luzonite-type InGa3N4 by PET-OMAD-S (machine-learned potential) => volume 12.3 Å³ per atom
Ga5AlN6 (Cmmm, #65), (001) in-plane biaxial strain of +2% by MACE-MPA-0 (machine-learned potential) => volume 9.7 Å³ per atom